First-principles data

Task: estimate the GGA-PBEsol result for cubic SrPtGa (space group P213).
Answer: reflectivity at 589 nm 48.77 %, real part of the complex refractive index at 589 nm 2.471, optical constant k at λ = 589 nm 2.692, real part of the complex refractive index at 193 nm 1.437 and optical constant k at λ = 193 nm 1.430

Q: What does GGA-PBEsol give for ZrTi3Co2Si2 (space group Pm)?
A: The reflectivity at 589 nm is 57.30 %, the real part of the complex refractive index at 589 nm is 3.418, the optical constant k at λ = 589 nm is 3.536, the real part of the complex refractive index at 193 nm is 1.588 and the optical constant k at λ = 193 nm is 2.067.

Q: What does WC give for tetragonal TaRu (space group P4/mmm) (under uniaxial strain of +0.75% in the [001] direction)?
A: The reflectivity at 589 nm is 53.12 %, the real part of the complex refractive index at 589 nm is 4.383, the optical constant k at λ = 589 nm is 2.901, the real part of the complex refractive index at 193 nm is 1.208 and the optical constant k at λ = 193 nm is 3.140.

Task: estimate the SG4 result for orthorhombic Ga4N2PAs (space group Pmm2).
Answer: reflectivity at 589 nm 31.39 %, real part of the complex refractive index at 589 nm 3.137, optical constant k at λ = 589 nm 1.084, real part of the complex refractive index at 193 nm 1.612 and optical constant k at λ = 193 nm 1.933

Task: estimate the GGA-PBEsol result for tetragonal SrPdNiBiSb (space group P4/nmm).
Answer: reflectivity at 589 nm 41.65 %, real part of the complex refractive index at 589 nm 1.714, optical constant k at λ = 589 nm 2.094, real part of the complex refractive index at 193 nm 1.386 and optical constant k at λ = 193 nm 2.034

Task: estimate the GGA-PBEsol result for tetragonal Re2Ir3Zn (space group P4/mmm).
Answer: reflectivity at 589 nm 62.97 %, real part of the complex refractive index at 589 nm 4.170, optical constant k at λ = 589 nm 4.279, real part of the complex refractive index at 193 nm 1.414 and optical constant k at λ = 193 nm 2.580

Task: estimate the GGA-PBEsol result for trigonal W2Si (space group P-31m) ((0001) plane strained biaxially by +2%).
Answer: reflectivity at 589 nm 50.62 %, real part of the complex refractive index at 589 nm 4.575, real part of the complex refractive index at 193 nm 1.353 and optical constant k at λ = 193 nm 2.674

Task: estimate the r²SCAN+rVV10 result for defect pyrochlore PbSnO3.
Answer: reflectivity at 589 nm 15.70 %, real part of the complex refractive index at 589 nm 2.183, optical constant k at λ = 589 nm 0.475, real part of the complex refractive index at 193 nm 1.965 and optical constant k at λ = 193 nm 1.059